DFT results

DFT-r2SCAN predicts that a neutral Li vacancy defect in α-LiMgP (Li-rich regime) has a formation energy of 2.4 eV.